PBEsol predicts that monoclinic MoNTa (010) (Cm) (thickness t = 7.3 Å) has a density of states N(E) averaged over approximately EF ± 0.2 eV of 0.634 states/eV per atom.

r2SCAN+SOC predicts that monoclinic In5Pd6Zn (010) (C2/m) (thickness t = 13.7 Å) (remark: doubtful: the k-mesh, or the interpolation on it, may be too coarse) has a density of states N(E) averaged over approximately EF ± 0.2 eV of 0.390 states/eV per atom.

PBEsol predicts that a (010) film of Ca2AlSi (about 11 Å thick (on the ordered crystal's own axes), with Zr for the outermost Ca) has a density of states N(E) averaged over approximately EF ± 0.2 eV of 1.065 states/eV per atom.

r²SCAN gives rhombohedral AgPd2Y4 (10-11) (R-3m) (thickness t = 4.2 Å) a density of states N(E) averaged over approximately EF ± 0.2 eV of 0.963 states/eV per atom.

HSE12 predicts that a (101) thin film of Ag2Cu3 (thickness ≈ 8 Å) has a density of states N(E) averaged over approximately EF ± 0.2 eV of 0.250 states/eV per atom.

LDA gives tetragonal TiW4 (110) (I4/m) (thickness t = 10.0 Å) a density of states N(E) averaged over approximately EF ± 0.2 eV of 0.915 states/eV per atom.

optB88-vdW gives rhombohedral CSc3 (11-20) (R-3m) (thickness t = 9.8 Å) a density of states N(E) averaged over approximately EF ± 0.2 eV of 1.162 states/eV per atom.

PBEsol gives monoclinic Mo8NbTa2 (001) (C2/m) (thickness t = 6.8 Å) a density of states N(E) averaged over approximately EF ± 0.2 eV of 1.010 states/eV per atom.

HSE12s predicts that HfV3C4 (R-3m) has a density of states N(E) averaged over approximately EF ± 0.2 eV of 0.378 states/eV per atom.

rMS-RPBEl predicts that tetragonal Al4Fe5Si (101) (P4/mmm) (thickness t = 11.0 Å) has a density of states N(E) averaged over approximately EF ± 0.2 eV of 0.691 states/eV per atom, a spin polarisation of the electronic states near the Fermi level of -26.96 % and a maximum spin magnetic moment on a single atom of 2.853 μB.

HSE06 gives hexagonal MnPt3 (0001) (P63/mmc) (thickness t = 4.5 Å) a density of states N(E) averaged over approximately EF ± 0.2 eV of 0.362 states/eV per atom, a spin polarisation of the electronic states near the Fermi level of -4.99 % and a maximum spin magnetic moment on a single atom of 4.458 μB.

PBEsol gives hexagonal Cu2Nb (10-11) (P6/mmm) (thickness t = 10.5 Å) a density of states N(E) averaged over approximately EF ± 0.2 eV of 0.483 states/eV per atom.

PBEsol predicts that trigonal AlAs2B3P2 (11-20) (P3m1) (thickness t = 5.1 Å) has a density of states N(E) averaged over approximately EF ± 0.2 eV of 0.273 states/eV per atom.

TM gives the (10-10) surface of MgHfAs2 (R-3m) (4.4 Å film) a density of states N(E) averaged over approximately EF ± 0.2 eV of 0.364 states/eV per atom.

r2SCAN+SOC predicts that tetragonal MoTa6W (100) (I4/mmm) (thickness t = 4.6 Å) (remark: doubtful) has a density of states N(E) averaged over approximately EF ± 0.2 eV of 1.445 states/eV per atom.

PBEsol predicts that a (11-20) thin film of AlGaZn2Zr2 (~8 Å thick, outermost Al replaced by In) has a density of states N(E) averaged over approximately EF ± 0.2 eV of 0.633 states/eV per atom.